[PBEsol] Ca4Zn3Sn [R-3m], indium substitutional on zinc (InZn) (8-fold site), 1 in 12: DOS within ~0.4 eV of EF = 0.560 states/eV per atom
[PBEsol] Nb2VSe4 [C2/m], (010) surface, 3.4 Å film (remark: not the ground state): specific surface energy = 0.84 J/m²